DFT results

Q: What does rev-vdW-DF2 give for RhF4 adsorbed on Si-terminated MnP-type RhSi(011) (axes b < a < c) precovered with 7.6 F per nm² (1.58 nm² cell) (remark: the surface itself rearranges; an adsorbed state may be short-lived; the search may have missed a lower arrangement of the layer)?
A: The nearest surface Si distance from adsorbate Rh is 2.78 Å, the nearest-neighbor distance from adsorbate Rh to surface Rh is 2.79 Å, the nearest surface Si distance from adsorbate F is 1.68 Å, the nearest surface Rh distance from adsorbate F is 2.24 Å and the longest Rh-F bond length in the adsorbate is 2.14 Å.